Simulation summary

Experiment gives Sr(ClO3)2 (Fdd2) a formation enthalpy of -766 kJ/mol (single crystal, 298 K). According to r²SCAN, Sr(ClO₃)₂ [#4] has a formation energy from the elements of -0.8 eV atom⁻¹.
At the r²SCAN level, magnesium hafnium oxide (MgHfO₂) [#160] shows a formation energy from the elements of -2.7 eV atom⁻¹.